Formula; Symmetry; System; Theory; Remark; Result
Ruddlesden–Popper Ba3Hf2S7; No. 139; holes; r2SCAN+SOC; The undoped crystal's own electrons and holes change the coefficient by 10 μV/K or more up to 10¹⁸ per cm³ at 900 K, and the second set's often at heavier doping and lower temperature too. Those values hang on the gap, and on giving electrons and holes the same relaxation time. r2SCAN usually makes a gap too narrow. HSE06 gives these bands a gap of 1.49 eV; "peak thermoelectric power factor per relaxation time at 300 K 9.9 ×10¹⁰ W/(m K² s); peak thermoelectric power factor per relaxation time at 600 K 29 ×10¹⁰ W/(m K² s); peak thermoelectric power factor per relaxation time at 900 K 45 ×10¹⁰ W/(m K² s)"
Rb3Au3Sb2; No. 166; electron carriers; r2SCAN+SOC; -; "highest power factor normalised by the relaxation time at 300 K with a Seebeck coefficient of magnitude no less than 100 microvolts per K 3.2 ×10¹⁰ W/(m K² s); highest power factor normalised by the relaxation time at 600 K with a Seebeck coefficient of magnitude no less than 100 microvolts per K 30 ×10¹⁰ W/(m K² s)"
SrZnOSe; No. 186; holes; r2SCAN+SOC; -; "peak thermoelectric power factor per relaxation time at 300 K 5.9 ×10¹⁰ W/(m K² s); peak thermoelectric power factor per relaxation time at 600 K 18 ×10¹⁰ W/(m K² s); peak thermoelectric power factor per relaxation time at 900 K 32 ×10¹⁰ W/(m K² s)"
Ba2Cu3P4; No. 72; electron carriers; HSE06+SOC; -; "peak thermoelectric power factor per relaxation time at 300 K 0.057 ×10¹⁰ W/(m K² s); peak thermoelectric power factor per relaxation time at 600 K 0.16 ×10¹⁰ W/(m K² s); peak thermoelectric power factor per relaxation time at 900 K 0.14 ×10¹⁰ W/(m K² s)"